{"compound": "bare monoclinic WO₃(001) substrate", "system": "ordered monolayer of the carboxylic acid C8H8O2 (R-COOH → RCOO* + H*, R = benzyl, H* on a surface anion), packing density 3.69 molecules/nm², 2 per supercell", "method": "BEEF-vdW on rev-vdW-DF2 geometries", "remark": "this kind of calculation missed its lab check; such changes were mostly too negative; protons moved, so the layer isn't quite the equation's product", "change in work function on coating (the step in the vacuum level, with no band bending) [eV]": -2.07}
{"compound": "zinc blende AlN with Be on 25% of the cation sites and Sn on 25% of the cation sites", "system": "stress-free, one quasi-random Al24Be12Sn12N48 cell", "method": "PBEsol", "remark": "not checked against measurements", "energy relative to the wurtzite phase [meV per formula unit]": 25.2}
{"compound": "Ti", "space_group": "P6₃/mmc, No. 194", "system": "Ar interstitial, ground-state configuration, Ar adjacent to 6 Ti", "method": "r2SCAN", "shortest Ar-Ti distance [Å]": 2.33, "distance of Ar from the nearest ideal Ti site [Å]": 2.05}
{"compound": "amorphous In-Ga-Zn oxide (In:Ga:Zn = 1:3:6)", "system": "O atom (bonded to 1 Ga and 3 Zn; 3.34 Å from the defect) at an O vacancy (charge +2; the missing O was bonded to 1 Ga and 3 Zn; nearest metals Zn at 2.0 Å, Zn at 2.5 Å, Zn at 2.8 Å, Zn at 2.8 Å and Ga at 3.0 Å)", "method": "r2SCAN", "remark": "such values missed their lab check; a learned potential made the glass; includes a lasting rearrangement of the glass; the sign means little, as η is near 1", "quadrupole coupling C_Q of ¹⁷O [MHz]": 2.17, "field-gradient asymmetry η": 0.98}
{"compound": "SiH₃CH₃ adsorbed on Si-terminated NiSi₂(111) precovered with 15.6 Ni per nm²", "system": "cell cross-section 1.15 nm^2", "method": "r²SCAN+rVV10//rev-vdW-DF2", "remark": "the same calculation in rev-vdW-DF2 missed its lab check on clean surfaces; it binds differently on the clean surface", "change in adsorption energy from the clean surface (positive if weaker) [eV]": -1.69}
{"compound": "zinc-blende GaP", "space_group": "F-43m", "system": "Mg on Ga's site next to Mg on Ga's site, charge -1, spin 1/2, about C2v symmetry, nucleus: Ga with 4 P at 2.33 to 2.37 Å, 4.47 Å from the atom with the most spin, mean of 4 alike", "method": "r²SCAN on HSE06 geometries", "remark": "probably depends on the cell's size", "net spin on the atom (in its Voronoi cell) [electrons]": -0.001}
{"compound": "Co on the Ni site at the (101) twin boundary in MnP-type NiSi", "system": "areal solute density 0.99 atoms/nm²", "method": "r2SCAN", "remark": "not checked against measurements; a lower structure may exist; the solute's site lies off the boundary plane", "segregation energy from the same sort of site in bulk NiSi (negative if bound) (most stable site) [eV]": 0.08}
{"compound": "amorphous In-Ga-Zn oxide (In:Ga:Zn = 2:3:1)", "system": "In atom (bonded to 6 O; 2.77 Å from the defect) at interstitial H (charge +1; as a hydroxyl; nearest metals Zn at 2.5 Å, In at 2.7 Å, Zn at 2.7 Å, In at 2.8 Å and Ga at 3.1 Å)", "method": "r2SCAN", "remark": "such values missed their lab check, which had only other elements; a learned potential made the glass; includes a lasting rearrangement of the glass", "quadrupole coupling C_Q of ¹¹⁵In [MHz]": 189, "field-gradient asymmetry η": 0.75}